Computed values

hafnium mononitride (HfN) (No. 225), carbon trapped by the hafnium vacancy by RPBE on rescaled r2SCAN geometries (remark: not checked against measurements) => common logarithm of the vacancy content per matrix atom that puts half of the C in C–vacancy complexes at 100 °C -8.3, common logarithm of the vacancy content per matrix atom that puts half of the C in C–vacancy complexes at 400 °C -4.4, common logarithm of the vacancy content per matrix atom that puts half of the C in C–vacancy complexes at 800 °C -2.6
TaSi2 (P6222), C trapped at a vacancy of Ta by RPBE on rescaled r2SCAN geometries (remark: not checked against measurements) => common logarithm of the vacancy content per matrix atom that puts half of the C in C–vacancy complexes at 100 °C -13.7, common logarithm of the vacancy content per matrix atom that puts half of the C in C–vacancy complexes at 400 °C -8.0, common logarithm of the vacancy content per matrix atom that puts half of the C in C–vacancy complexes at 800 °C -5.4